First-principles data

Crystal & System & Functional & Remark & Equilibrium charge state with EF = E_VBM of Si0.75Ge0.25 [e] & Stable charge q at the Si0.75Ge0.25 conduction-band edge Fermi level position [e] \\
\hline
H_i near the SiO2/Si0.75Ge0.25(001) interface, Si0.75Ge0.25 strained to Si & within amorphous SiO2, 0.4 Å off interface 1, attached to 1 Si in charge state q = +1, to 1 Si in charge state q = -1 & HISS & one site in one model; shallow levels aren't counted; includes a wider rearrangement of the stack & 1 & -1 \\
In on Si's site near the interface of HfO2/SiO2 on Si0.75Ge0.25(001) strained to Si & 3.0 Å into the Si0.75Ge0.25 from interface 1, the upper (001) face of Si0.75Ge0.25 against SiO2 & DFT (r2SCAN) & one site in one model; shallow levels aren't counted & 0.00 & -1 \\
N on Si's site near the interface of pseudomorphic Si0.75Ge0.25 on Si(001) & depth in Si = 3.7 Å, relative to interface 1 & DFT (r2SCAN) & one site in one model; shallow levels aren't counted & 0.00 & -1 \\